Calculated properties

wurtzite GaN (P63mc), Be–vacancy complex (Be_Ga–V_N), charge 0, C3v symmetry, local vibrational mode: the 3rd highest of 3, in a phonon gap / RPBE at r2SCAN's lattice (remark: its lab check passed, but had no case like this) / harmonic wavenumber 427 cm⁻¹
amorphous Si3N4 with 4.3 NH2 and 4.3 NH per nm², band of the antisymmetric deformation of CH3 bonded to N (12 modes per cell) at the reacting site after the step N-H* + Hf(NMe2)4 → N-Hf(NMe2)3* + HNMe2, 1.2 nm² cell / GGA-PBEsol (remark: such values missed their lab check in r2SCAN+rVV10; one small patch, and a learned potential made the glass; the product may have lower forms) / intensity-weighted mean harmonic frequency 1408 cm⁻¹
alpha-cristobalite SiO2 (101) surface carrying 4.9 × 10¹⁴ single silanols/cm², band of the Si-O stretch of OH bonded to Si (2 modes per cell) at the reacting site before the step Hf-O-H* + SiH(NMe2)3 → Hf-O-SiH(NMe2)2* + HNMe2 (earlier: HfCl4 binds at O-H and loses Cl as HCl, then H2O replaces the grafted group's Cl with OH, releasing HCl (three times)), cell area 1.6 nm² / r2SCAN+rVV10 (remark: such values missed their lab check in r2SCAN+rVV10) / intensity-weighted mean harmonic frequency 949 cm⁻¹ / harmonic vibrational frequency upon H-to-D isotopic substitution 956 cm⁻¹
otherwise H-terminated Si(110), band of the Ge-H stretch of GeH bonded to three Si (one mode per cell) at the reacting site before the step Cl* + H* → HCl(g) (at two top atoms that face each other across a trough (Ge-Cl and Ge-H)), cell area 1.3 nm² / rev-vdW-DF2 / harmonic wavenumber 2015 cm⁻¹
OH-terminated amorphous InGaZnO4 (6.9 OH nm⁻²), band of the torsion of CH3 bonded to C (2 modes per cell) at the reacting site before the step O-H* + O-SiH2(NHtBu)* → (O)2SiH2* + tBuNH2 (earlier: SiH2(NHtBu)2 binds at O-H and loses NHtBu as tBuNH2), cell area 1.2 nm² / r2SCAN+rVV10 (remark: such values missed their lab check in r2SCAN+rVV10; one small patch, and a learned potential made the glass) / intensity-weighted mean harmonic frequency 311 cm⁻¹ / harmonic vibrational frequency upon H-to-D isotopic substitution 226 cm⁻¹
hydroxylated m-HfO2(001) surface at a bridging OH coverage of 7.6 nm⁻², band of the O-H stretch of hydrogen-bonded OH bonded to two Hf (one mode per cell) at the reacting site before the step O-H* + O-MoO2Cl* → (O)2MoO2* + HCl (earlier: MoO2Cl2 binds at O-H and loses Cl as HCl), cell area 1.1 nm² / rev-vdW-DF2 (remark: such values missed their lab check in r2SCAN+rVV10) / harmonic wavenumber 2803 cm⁻¹
bare Mo(110), band of the C-H stretch of CH bonded to two C and three Mo (the lower in wavenumber of 2 such; one mode per cell) at the reacting site after the step Pt(MeCp)Me3 → Pt(MeCp)Me2* + Me*, 1.1 nm² cell / GGA-PBEsol (remark: such values missed their lab check in r2SCAN+rVV10; other bonds also changed, which the equation doesn't show; the product may have lower forms) / harmonic wavenumber 2809 cm⁻¹
diamond-cubic Ge (Fd-3m), C–F complex (C_Ge–F_i), at the measured lattice, charge +1, Cs symmetry, local vibrational mode: the 2nd highest of 4 / r²SCAN / harmonic wavenumber 544 cm⁻¹ / harmonic vibrational frequency (64-site supercell, single k-point) 544 cm⁻¹ / vibrational frequency in the harmonic approximation with the defect's C labelled as ¹³C rather than ¹²C 527 cm⁻¹
hydroxylated α-Al2O3(0001) surface with 15.3 bridging OH groups per nm², band of the symmetric Ru-C stretch of C bonded to O and Ru (mixed with the skeletal bend at C bonded to O and Ru; one mode per cell) at the reacting site after the step Ru(chd)(CO)3 → Ru(chd)(CO)2* + CO (chd = 1,3-cyclohexadiene), cell area 1.4 nm² / r2SCAN+rVV10 (remark: such values missed their lab check in r2SCAN+rVV10; the product may have lower forms) / harmonic wavenumber 490 cm⁻¹ / harmonic vibrational frequency upon H-to-D isotopic substitution 481 cm⁻¹
zinc-blende InP (F-43m), Mg on In's site next to P on In's site, charge -1, C1 symmetry, local vibrational mode: the 2nd highest of 14 found about its light atoms / PBEsol at r2SCAN's lattice (remark: further local modes may be missing) / harmonic vibrational frequency (64-site supercell, single k-point) 384 cm⁻¹
AlN(10-10), with one OH on each top Al and one H on each top N, band of the antisymmetric Si-C stretch of CH3 bonded to Si (mixed with the rock of CH3 bonded to Si; 2 modes per cell) at the reacting site after the step O-H* + SiMe3(NMe2) → O-SiMe3* + HNMe2, 0.9 nm² cell / GGA-PBEsol (remark: the product may have lower forms) / intensity-weighted mean harmonic frequency 656 cm⁻¹
clean (0001) surface of ruthenium, band of the antisymmetric deformation of CH3 bonded to C (4 modes per cell) at the reacting site after the step ZnEt* → Zn* + Et* (earlier: ZnEt2 dissociates at its bond to Et), cell area 1.0 nm² / GGA-PBEsol (remark: such values missed their lab check in r2SCAN+rVV10; the product may have lower forms) / intensity-weighted mean harmonic frequency 1392 cm⁻¹
monoclinic ZrO2 (P21/c), C–La complex (C_O–La_Zr), charge +3, at a 3-fold site of O, C1 symmetry, local vibrational mode: the highest of 3 / RPBE at r2SCAN's lattice (remark: its lab check passed, but had no case like this; the structure may be metastable in r2SCAN) / harmonic wavenumber 1255 cm⁻¹
3C-GaP, N–Si complex (N_P–Si_Ga), charge 0, C3v symmetry, local vibrational mode: the 2nd highest of 2, shared by the defect's N and Si, 2-fold degenerate / r²SCAN / harmonic wavenumber 426 cm⁻¹ / harmonic vibrational frequency (64-site supercell, single k-point) 426 cm⁻¹ / harmonic wavenumber for ²⁸Si → ³⁰Si isotopic substitution at the Si atom of the defect 420 cm⁻¹ / harmonic vibrational frequency with the defect's ¹⁴N replaced by ¹⁵N 423 cm⁻¹
2H-WS2 (P63/mmc), Cl–H complex (Cl_S–H_i), 2H polytype, at the measured lattice, charge 0, Cs symmetry, local vibrational mode: the highest of 6, mainly a stretch of W-H / r²SCAN / harmonic wavenumber 2338 cm⁻¹ / ω_harm (defect H → D) 1658 cm⁻¹
Ir(111) surface with a (2×2) overlayer of O in fcc hollows at 0.25 ML coverage, band of the rock of CH3 bonded to C (mixed with the C-C stretch of CH3 bonded to C; one mode per cell) at the reacting site after the step Ru(EtCp)2 → C14H17Ru* + H* (Ru(EtCp)2 dissociates at a C-H bond of an ethyl's CH3), cell area 1.0 nm² / r2SCAN+rVV10 (remark: such values missed their lab check in r2SCAN+rVV10; the product may have lower forms) / harmonic wavenumber 1082 cm⁻¹
cubic Y2O3 (Ia-3), N–N complex (N_O–N_O), charge +2, C2 symmetry, local vibrational mode: the only one, mainly a stretch of N-N / RPBE at r2SCAN's lattice (remark: its lab check passed, but had no case like this) / harmonic wavenumber 1407 cm⁻¹
4H-SiC (P63mc), Si on C's site next to Ti on Si's site, 4H polytype, charge +3, Cs symmetry, local vibrational mode: the 3rd highest of 6, mostly of atoms other than the defect's Si, in a phonon gap / r²SCAN (remark: its lab check passed, but had no case like this; the ground state's spin is unsure) / harmonic wavenumber 684 cm⁻¹
A-type La2O3, Al–Al complex (Al_La–Al_La), charge 0, Ci but nearly C2h symmetry, local vibrational mode: the highest of 7 / PBEsol at r2SCAN's lattice (remark: its lab check passed, but had no case like this) / harmonic wavenumber 700 cm⁻¹
B4 ZnO, Ga–N complex (Ga_Zn–N_O), charge 0, Cs symmetry, local vibrational mode: the 2nd highest of 4 / RPBE at r2SCAN's lattice (remark: its lab check passed, but had no case like this; may lie within the host's longitudinal optical band) / harmonic wavenumber 610 cm⁻¹